Simulation summary

At the r2SCAN+rVV10 level, Cu2BeGeTe4 [I-4] (at 300 K) shows a frequency below which heat is carried in 100 nm grains (50%) of 52 cm-1 and a frequency below which heat is carried in 100 nm grains (90%) of 97 cm-1.
At the DFT-r2SCAN level, CuHg2BS4 [I-4] (absolute temperature 300 K) shows a frequency below which heat is carried (50%) of 25 cm-1 and a frequency below which heat is carried (90%) of 167 cm-1.